Computed values

Task: estimate the r2SCAN result for a Zn atom (with a share of the trapped electrons; neighbours O at 1.91, 2.00 and 2.12 Å; nearest metal Zn at 2.48 Å; 3.45 Å from the defect) at interstitial H (charge -1; as a hydroxyl; nearest metals Zn at 2.4 Å, Ga at 2.4 Å, Zn at 2.5 Å, Zn at 2.6 Å and Ga at 2.6 Å) in non-crystalline In–Ga–Zn oxide with [In]:[Ga]:[Zn] = 1:3:6 (remark: such values missed their lab check; a learned potential made the glass; metals trap two of the electrons, and in HSE06 such forms are almost never as stable as charge +1; includes a lasting rearrangement of the glass; the sign means little, as η is near 1).
Answer: C_Q(⁶⁷Zn) 19.2 MHz and η_Q 0.91

Task: estimate the r2SCAN with a full core hole result for an O atom (of a hydroxyl; neighbours Ga at 1.93 Å (which has 4 O), Zn at 2.07 Å (4 O), Zn at 2.31 Å (5 O); H at 0.969 Å; 0.97 Å from the defect) at interstitial H (charge +1; as a hydroxyl; nearest metals Ga at 2.5 Å, Zn at 2.6 Å, Zn at 2.9 Å, Zn at 2.9 Å and Zn at 3.0 Å) in non-crystalline Ga-Zn oxide of metal composition Ga:Zn = 1:5 (remark: such values missed their lab check; a learned potential made the glass).
Answer: change in oxygen K-edge X-ray absorption onset energy from that of the same atom without the defect 1.89 eV and shift in the center of gravity of the O K-edge absorption relative to the same atom without the defect 0.99 eV

Q: What does PBEsol ΔSCF on r2SCAN+rVV10 geometries give for a surface Au atom (bonded to 9 Au, and to Cl of the adsorbate; level with the adsorbate-free surface's top heavy atom; one of 5 alike) beside the adsorbed product of the step MoCl5 → MoCl4* + Cl* on clean Au(111) (coverage 0.86 per nm²) (remark: its lab check passed, but had no case like this; the real surface's full reconstruction is left out; the product may have lower forms)?
A: The BE(Au 4f7/2) relative to the Fermi edge with single-line experimental calibration is 83.60 eV and the Au 4f7/2 core-level shift with respect to the substrate line is -0.34 eV.

Q: What does r2SCAN-D4/SMD//B3LYP-D4 give for Si–N bond cleavage by aqueous H₂PO₄⁻ in the silicon nitride cluster model Si(NH₂)₂(OH)-NH₂ (3 further explicit waters, etchant at 1 mol/L, an alternative to the lowest path found, associative path) (remark: this method missed its lab check; ωB97M-V's Si-N barriers are far below those from measured etch rates)?
A: The Gibbs free energy barrier at 25 °C (largest rise from the reactants or any preceding minimum) is 33.2 kJ mol⁻¹.

Task: estimate the ωB97X-D3(BJ) result for the gas-phase protolysis Pt(CH3)2(cod) + HBr → Pt(CH3)(cod)Br + CH4 (cod: 1,5-cyclooctadiene).
Answer: entropy of reaction at 298 K and 1 bar -3.4 J/(mol K) and ZPE contribution to the enthalpy of reaction 9.7 kJ mol⁻¹

Q: What does r2SCAN+rVV10 give for (001)-oriented polar orthorhombic ZrO₂ (space group Pca2_1) between short-circuited (110)-oriented molybdenum electrodes (8 cation planes thick, bcc Mo strained to fit the film, abrupt single-domain model, polarization counted from cubic fluorite, with 1 O added for each outermost cation at its top interface, polarized away from the top interface, planes counted from the interface that the polarization points away from) (remark: not checked against measurements)?
A: The mean Bader charge per cation in cation plane 1 is 2.66 e, the mean Bader charge per cation in cation plane 2 is 2.68 e, the mean Bader charge per cation in cation plane 3 is 2.68 e, the mean Bader charge per cation in cation plane 4 is 2.68 e, the mean Bader charge per cation in cation plane 5 is 2.68 e and the mean Bader charge per cation in cation plane 6 is 2.68 e.

Task: estimate the PBEsol on r2SCAN+rVV10 geometries result for a short-circuited oxide capacitor of tetragonal PbTiO₃ (001) (P4mm) on SrRuO₃(001) and under SrMoO₃(001), both electrodes with SrO termination (17 cation planes thick, ending in TiO2, cubic perovskite SrRuO3 and cubic perovskite SrMoO3 strained to fit the film, abrupt single-domain model, polarized away from the top interface) (remark: the same calculation in HSE06 missed its lab check; carriers spilled into the film in r2SCAN+rVV10, so barriers and fields reflect a pinned band edge, not the interface).
Answer: E_C − E_F at the interface that the polarisation points away from 0.63 eV, electron Schottky barrier height with polarization pointing toward the interface -0.37 eV, depth of the valence-band maximum below the electrode Fermi level (P away from the interface) 1.01 eV and depth of the valence-band maximum below the electrode Fermi level (P toward the interface) 2.01 eV

Q: What does DD-r2SCAN give for Fe replacing Zr (FeZr) in monoclinic ZrO₂ (space group P2₁/c) (net spin 4 μB at charge 0 and 5 μB at charge -1) (remark: the spin is unsure)?
A: The mass-weighted displacement ΔQ between charge states 0 and -1 is 2.33 amu^½ Å and the maximum atomic displacement between charge states 0 and -1 is 0.22 Å.

Task: estimate the r2SCAN result for B replacing the dangling-bond Si (backed by two Si and one O) near SiO₂ on Si(001) (1.3 Å into the Si from interface 1) (remark: one site in one model; not checked against measurements).
Answer: passivation reaction energy (negative if exothermic) exchanging atoms with α-rhombohedral B and Si (Fermi level at mid-gap of Si) -0.32 eV

Task: estimate the PBEsol molecular dynamics result for one impact of a neutral 50 eV Ar atom on initially bare Cu(111) after adding 9.1 Cl per nm² (incident along the normal, aimed at a point 0.1 Å from the highest Cu atom, on a line that passes 1.83 Å from Cl 1.6 Å above the top and 1.97 Å from Cl 1.6 Å above the top, slab at 0 K) (remark: not checked against measurements; one trajectory, not a mean).
Answer: max. Ar depth relative to the highest host atom (positive below, negative above) -1.10 Å and peak recoil energy among slab atoms 31.70 eV

Q: What does transition-state theory on r2SCAN+rVV10 give for the etch step (*Ge)2(*GeH)Si(OH) + H2O(g) + H2O(g) → (*Ge)(*GeH)Si(OH)2 + *GeH + H2O(g) (H2O breaking the Si-Ge back bond, with a second H2O as the proton's relay) on Si0.5Ge0.5(100), with OH on each dimer's Si and H on its Ge, on alternate sides of the row (at the Si that starts bonded to O at 1.66, Ge at 2.39, Ge at 2.39 and Ge at 2.46 Å, whose 2.39 Å bond breaks, 1.22 nm² cell) (remark: this method missed its lab check on barriers; one random arrangement of the alloy)?
A: The log₁₀ of the surface reaction rate constant k (s⁻¹) from the adsorbed state at 25 °C is -12.8, the log₁₀ of the surface reaction rate constant k (s⁻¹) from the adsorbed state at 250 °C is -2.5 and the log₁₀ of the surface reaction rate constant k (s⁻¹) from the adsorbed state at 600 °C is 3.0.

Q: What does ωB97M-V//r2SCAN+rVV10 give for the etch step (*O)3Si(OH) + HF(g) + HF(g) → (*O)2SiF(OH) + *OH + HF(g) (HF breaking the Si-O back bond, with a second HF as the proton's relay) on amorphous SiO₂ with an OH coverage of 4.1 nm⁻² (at a site where one Si atom starts bonded to O at 1.60, O at 1.63, O at 1.64, O at 1.64 Å, 1.45 nm² cell) (remark: r2SCAN+rVV10 missed its lab check on barriers; one patch of a glass that a learned potential made; one site of one small amorphous model; the surface is metastable, as it has a lower form)?
A: The energy barrier from the adsorbed state is 1.32 eV.

Q: What does LC-ωPBE give for an As• site back-bonded to two Ga and one As, near the interface of Al₂O₃ grown on As-terminated GaAs(001) (1.2 Å into the GaAs from interface 1, the upper As-terminated (001) face of GaAs against Al2O3, total charge 0, reaction: As• + HF → As-F + H) (remark: one path at one site in one model; the dangling bond's spin starts on another atom; the released atom ends up bonded, not free; an end point may not be fully relaxed; more than one step, with one saddle converged; not checked against measurements)?
A: The apparent activation energy relative to the separated neutral dangling bond and gas-phase HF is 1.88 eV.

Task: estimate the RPBE-D3//r2SCAN+rVV10 result for F₂ on the wurtzite ZnO(101̄0) facet, hydroxylated with 3.0 terminal and 3.0 bridging OH per nm² and carrying 3.0 H₂O per nm² (coverage 0.75 per nm², intact) (remark: not checked against measurements; at best metastable, as a reacted form is lower in r2SCAN+rVV10).
Answer: ΔE_ads (negative means binding) -0.25 eV

Task: estimate the RPBE//rev-vdW-DF2 result for the reaction Mo(N(CH3)2)4* → Mo(N(CH3)2)3* + N(CH3)2* on Si-terminated tetragonal MoSi2(112) (remark: the barrier may be far too high, as the path may not begin at the reactant's lowest pose; no saddle, as the path falls straight to the products; further bonds break past the saddle).
Answer: top of the proposed energy profile, referenced to the adsorbed reactant 0.40 eV and energy of the highest point on the proposed path relative to the gas-phase reactant 0.11 eV

Task: estimate the HSE06 result for W replacing Sb (WSb) in stibnite Sb₂S₃ (space group Pnma) (on the 4c site with 5 S neighbours at a mean 2.70 Å) (remark: spin-orbit coupling matters here, and is left out; less sure for a partly filled d or f shell; a charge may not be stable).
Answer: (3+/2+) thermodynamic transition level above the valence band edge 0.73 eV, (3+/2+) thermodynamic transition level below the conduction band edge 1.11 eV, (2+/+) thermodynamic transition level above the valence band edge 0.91 eV, (2+/+) thermodynamic transition level below the conduction band edge 0.93 eV, (+/0) thermodynamic transition level above the valence band edge 1.10 eV and donor ionization energy (+/0) 0.73 eV

Task: estimate the r2SCAN+rVV10 result for interstitial H near the interface of amorphous HfO2 on monolayer WS2 (0.4 Å into the monolayer WS2 from interface 2, bonded to 1 O at charge +1, bonded to 1 Hf at charge -1, Fermi level at the VBM of monolayer WS2, against H2 molecules) (remark: one site in one model; not checked against measurements).
Answer: E_f (q = +1) -1.90 eV, E_f (q = 0) 1.85 eV and E_f (q = -1) 2.69 eV

Q: What does r2SCAN+rVV10//rev-vdW-DF2 give for CHC on the Al/Cu-terminated η2-CuAl(001) surface, with a the longest and b the shortest cell axis (remark: the same calculation in rev-vdW-DF2 missed its lab check)?
A: The E_f (vs. CH₄(g), H₂(g)) is 3.97 eV.

Q: What does HSE06 ΔSCF on r2SCAN+rVV10 geometries give for a surface Ge atom (bonded to 3 Ge, and to N of the adsorbate; 0.3 Å below the adsorbate-free surface's top heavy atom) beside the adsorbed product of the step SiH3(NiPr2) → SiH3* + NiPr2* on clean Ge(100)-p(2×2) surface with asymmetric dimers (coverage 0.78 per nm²) (remark: its lab check passed, but had no case like this; a 3p hole stands in for the 3d one; the product may have lower forms)?
A: The Ge 3d5/2 binding energy (referenced to the vacuum level of the adsorbate-free surface, calibrated to one measured line) is 34.27 eV and the Ge 3d5/2 core-level shift with respect to the substrate line is 0.45 eV.

Task: estimate the B2GP-PLYP-D3(BJ)//ωB97X-D3(BJ) result for the gas-phase dissociative electron attachment e⁻ + MgCp(SiH3) → MgCp + SiH3⁻ (remark: not checked against measurements).
Answer: E_th (thermochemical, 0 K) 1.34 eV

Q: What does optB88-vdW//rev-vdW-DF2 give for the elementary step Ni(CH₂CHCH₂)* + H* → Ni* + CH₃CHCH₂* on NiAl(100) with Al termination (remark: this method puts whole depositions too far uphill)?
A: The reaction energy for separately adsorbed reactants and products is 0.16 eV.

Q: What does LAK on r2SCAN geometries give for an O atom (bonded to 3 In and 2 Zn; 3.52 Å from the defect) at interstitial H (charge +1; as a hydroxyl; nearest metals Zn at 2.5 Å, Zn at 2.5 Å, Zn at 2.5 Å, In at 2.7 Å and In at 2.8 Å) in non-crystalline In-Zn oxide of metal composition In:Zn = 1:1 (remark: such values missed their lab check; a learned potential made the glass; includes a lasting rearrangement of the glass)?
A: The nuclear quadrupole coupling constant C_Q of ¹⁷O is 1.06 MHz.

Q: What does rev-vdW-DF2//r2SCAN+rVV10 give for the reaction Al* + TMEDA(g) → Al(TMEDA)* (TMEDA = tetramethylethylenediamine) at a top Al atom (originally bonded to 5 F) on a-AlF₃ (1.39 nm² cell) (remark: not checked against measurements; a state may be metastable; one site of one small amorphous model)?
A: The reaction energy ΔE for taking up the ligand is -1.88 eV.

Q: What does optB88-vdW//rev-vdW-DF2 give for AlBr₂* → AlBr* + Br* on the Al-terminated D0₂₃ ZrAl₃(110) surface (remark: this method puts whole depositions too far uphill)?
A: The reaction energy for separately adsorbed reactants and products is 0.09 eV.

Q: What does HISS give for the Ge_2O≡Ge• dangling bond with added OH, near the Al₂O₃/Ge(001) interface (0.2 Å into the Ge from interface 2, the lower (001) face of Ge against Al2O3) (remark: one site in one model; the site was built around H, so may be tight; a lower structure may be missing; the passivant also bonds to other atoms; not checked against measurements)?
A: The E_b (positive if bound) relative to an isolated OH radical at fixed charge 0 is 3.50 eV, the binding energy relative to the gas-phase OH radical (positive when bound), Fermi energy at the VBM of Ge is 3.00 eV, the energy to remove the bound OH as a free radical, with E_F at mid-gap of Ge is 3.47 eV and the ΔE_b (positive if bound) vs. free •OH, E_F = E_c of Ge is 3.01 eV.

Q: What does r2SCAN give for an excess Ag atom dissolved in porous OSG (SiCOH) at two methyl groups per three Si (charge 0, mean over cells) (remark: not checked against measurements; the glass is a bond-switching model)?
A: The effective migration barrier over 10 Å, measured from the lowest site is 0.12 eV.

Task: estimate the ωB97X-D3(BJ) result for the gas-phase protolysis WH2Cp2 + H2O2 → WH(OOH)Cp2 + H2.
Answer: entropy of reaction at 298 K and 1 bar -45.6 J/(mol K) and ZPE contribution to the enthalpy of reaction -18.0 kJ mol⁻¹

Q: What does harmonic transition-state theory on rev-vdW-DF2 give for the reaction HCOOH* → HCO* + OH* on Rh(211) precovered with 1.7 (MeCp) per nm² (1.78 nm² cell) (remark: this method missed its lab check on clean surfaces' barriers; the layer has a lower arrangement that the search missed)?
A: The log10(k_1/s⁻¹), forward step, T = 200 °C is 7.7, the log10(k_1/s⁻¹), forward step, T = 300 °C is 8.7 and the log10(k_1/s⁻¹), forward step, T = 400 °C is 9.3.

Task: estimate the ωB97M-V/SMD//B3LYP-D4 result for the reaction in which H₂PO₄⁻ cleaves the Si–O bond of the borosilicate glass model fragment Si(OH)₃-OB(OH)₂ in an aqueous medium (3 further explicit waters, etchant at 1 mol/L, associative path) (remark: this method missed its lab check).
Answer: G_rel of the reactant complex (RC) at 25 °C, with the infinitely separated reactants set to zero 2.1 kJ mol⁻¹, activation free energy from the separated reactants to the first transition state (Si–O bond formation) at 25 °C 24.2 kJ mol⁻¹, ΔG(INT) vs. separated reactants (adduct, 25 °C) 21.5 kJ mol⁻¹, Gibbs free energy ΔG at 25 °C of the second transition state, in which the Si–O bond breaks and H is transferred, referenced to infinitely separated reactants 52.8 kJ mol⁻¹ and G_rel of the product complex (25 °C, reference: infinitely separated reactants) 3.4 kJ mol⁻¹

Task: estimate the RPBE-D3(0) on r2SCAN+rVV10 geometries result for one chlorine atom on free-standing monolayer hexagonal BN with a four-atom pore made by removing one B and its three neighbours (at the transition state for passing through) (remark: bonds of the sheet break open).
Answer: total spin moment M_s 1 μ_B

Q: What does r2SCAN+rVV10 give for a surface Ti atom (bonded to H and 9 Ti, and to N and C of the adsorbate; 0.1 Å above the adsorbate-free surface's top heavy atom) beside reacted SiMe2(NMe2)2 (split into C4H10NSi (on Ti), 2 × H (on Ti) and C2H6N (on Ti)) on clean Ti(0001) (coverage 0.84 per nm²) (remark: other products may be lower)?
A: The bond length d(Ti-H) is 2.06 Å, the lower end of the Ti–Ti bond-length range is 2.82 Å, the Ti-Ti bond length (max) is 3.09 Å, the Ti–N(ads) bond length is 2.13 Å and the Ti–C(ads) bond length is 2.50 Å.

Q: What does r2SCAN with HSE06 band edges give for vanadium replacing Zn in sphalerite (ZnS) (remark: such peaks were too low in GaN; this method missed its lab check on levels)?
A: The emission maximum assuming radiative hole capture by a center of charge 0 is 1.45 eV.